Computed values

| formula | space group | case | method | VBM depth below vacuum [eV] |
|---|---|---|---|---|
| rock-salt ScN | Fm-3m | (110) surface, 9.5 Å film | DFT (PBEsol) | 3.4 |
| ordered Sn₀.₅Ge₀.₅O₂ | I4₁/a, #88 | (0 0 1) face, t_film = 10.9 Å | DFT (PBE) | 7.8 |
| ReSSe | P-1, #2 | 2D sheet, thickness 1 layer | rev-vdW-DF2 | 5.4 |
| ordered In₀.₅Sc₀.₅N | P3m1, #156 | (11-20) face, t_film = 7.1 Å | DFT (PBEsol) | 4.6 |